DFT results

[r2SCAN+rVV10] COS on amorphous Al2O3 with 7.2 OH/nm², coverage 0.90 × 10¹⁴ cm⁻², molecular state (remark: one small patch, and a learned potential made the glass; the surface is metastable, as it has a lower form): net Bader charge on the adsorbate = 0.00 e, vacuum level shift on adsorption = 0.05 eV